First-principles data

formula & space group & system & method & work function [eV] & expt. \\
\hline
cubic dysprosium arsenide (DyAs) & Fm-3m & (100)-oriented surface & DFT (PBEsol) & 4.13 & - \\
cubic Al$_2$IrOs (111) surface & Fm-3m & - & DFT (r2SCAN) & 4.94 & - \\
Ir3AlSi3 & P41212 & (103) surface & DFT (r2SCAN) & 4.57 & - \\
alpha-zirconium (11-21) surface & - & - & r²SCAN+D4 & 3.34 & Zr (P63/mmc): work function = 4.05 eV (thermionic) \\
ZrCoGe & Pnma & (112) surface & DFT (r2SCAN) & 4.13 & - \\
tetragonal ReNb$_2$B$_2$ (301) surface & P4/mbm & - & DFT (PBEsol) & 4.38 & - \\
PtCu4 & I4/m & (231) surface & DFT (r2SCAN) & 4.77 & - \\
cubic AlZnCu$_6$ (110) surface & Fm-3m & - & DFT (r2SCAN) & 4.50 & - \\
orthorhombic Al$_4$Ru$_2$Si (001) surface & Pnma & - & DFT (r2SCAN) & 4.61 & - \\
trigonal Ta$_3$Sr$_2$NaO$_9$ (0001) surface & P-3c1 & - & DFT (r2SCAN) & 2.17 & - \\
Zr2Al5Si & C2/m & (001) surface & DFT (r2SCAN) & 4.33 & - \\
YWB4 & Cmmm & (131) surface & r²SCAN+rVV10 & 4.07 & - \\
monoclinic ZrHfMgN$_3$ (10-1) surface & C2/m & - & DFT (r2SCAN) & 2.10 & - \\
L12 Pt3Ga & Pm-3m & (111) surface & DFT (r2SCAN) & 5.06 & - \\
tetragonal PdNdSb$_2$ (112) surface & P4/nmm & - & DFT (r2SCAN) & 4.19 & - \\
CsCl-type InPd (110) surface & - & - & DFT (PBEsol) & 4.59 & - \\
cubic InRh$_2$Sc (110) surface & Fm-3m & - & DFT (r2SCAN) & 4.22 & - \\
MgIrIn & P42/mmc & (100) surface & DFT (r2SCAN) & 3.75 & - \\
NbFeRuAl & P4/nmm & (111) surface, no spin & DFT (r2SCAN) & 4.15 & - \\
trigonal Sn$_2$CaS$_2$ (01-11) surface & P-3m1 & - & r²SCAN+rVV10 & 4.19 & - \\
CaPt2Be2 & I4/mmm & (116) surface & DFT (LDA) & 3.94 & - \\
orthorhombic Ir$_2$PrSi$_2$ (100) surface & Pnma & - & DFT (r2SCAN) & 3.04 & - \\
Bi2Sb & I4/mmm & (102) surface & r²SCAN+rVV10 & 4.18 & - \\
hexagonal In$_2$SrAs$_2$ (10-10) surface & P6$_3$/mmc & - & r²SCAN+rVV10 & 3.40 & - \\